DFT results

[r2SCAN+rVV10] rubidium chloroplatinate (Rb2PtCl6) (Fm-3m), self-trapped hole polaron: trapping energy = 0.18 eV, E_t − E_v = 0.54 eV, lattice deformation energy = 0.36 eV
[r2SCAN] calcium lanthanum gallium sulfide CaLaGa3S7 (P21), self-trapped hole polaron: trapping energy = 0.42 eV, E_t − E_v = 1.13 eV, lattice deformation energy = 0.71 eV, activation energy for hopping = 0.23 eV
[r2SCAN] Cu2InAlSe4 (I-42m), self-trapped hole (remark: no self-trapped carrier was found): trapping energy = 0.00 eV
[r2SCAN] samarium(III) iodate (Sm(IO3)3) (P21/c), self-localized electron: trapping energy = 1.34 eV, level position below the CBM = 3.32 eV, lattice deformation energy = 1.98 eV, activation energy for hopping = 0.81 eV
[r2SCAN] Ga4SnO7 (Pmn21), self-trapped electron (remark: no self-trapped carrier was found): trapping energy = 0.00 eV
[r2SCAN+rVV10] rubidium sodium sulfide RbNaS (P4/nmm), self-trapped hole polaron: trapping energy = 0.19 eV, E_t − E_v = 0.64 eV, lattice deformation energy = 0.45 eV
[r2SCAN] cubic antiperovskite ClNa3O, self-localized electron (remark: no self-trapped carrier was found): trapping energy = 0.00 eV
[r2SCAN+rVV10] bismuthinite (Bi2S3) (Pnma), self-trapped electron (remark: no self-trapped carrier was found): trapping energy = 0.00 eV
[r2SCAN+rVV10] SnSiSe3 (P21/c), self-trapped electron (remark: no self-trapped carrier was found): trapping energy = 0.00 eV
[r2SCAN] MgAs2 (I4122), self-trapped electron (remark: no self-trapped carrier was found): trapping energy = 0.00 eV
[r2SCAN+rVV10] As3Ga5Se3 (Pmm2), self-trapped hole polaron: trapping energy = 0.05 eV, E_t − E_v = 0.35 eV, lattice deformation energy = 0.30 eV
[r2SCAN] Br3CLiN2Sr2 (Fd-3m), self-localized electron: trapping energy = 0.58 eV, level position below the CBM = 2.87 eV, lattice deformation energy = 2.29 eV
[r2SCAN] BiBrCdS2 (C2/m), self-localized electron (remark: no self-trapped carrier was found): trapping energy = 0.00 eV
[r2SCAN+rVV10] anti-Ruddlesden-Popper Ca4OSb2 (I4/mmm), self-trapped hole polaron (remark: no self-trapped carrier was found): trapping energy = 0.00 eV
[r2SCAN+rVV10] Cu2HgSe2SiTe2 (C2), self-localized electron (remark: no self-trapped carrier was found): trapping energy = 0.00 eV
[r2SCAN] Ag2HgS4Si (I-42m), self-trapped hole polaron (remark: no self-trapped carrier was found): trapping energy = 0.00 eV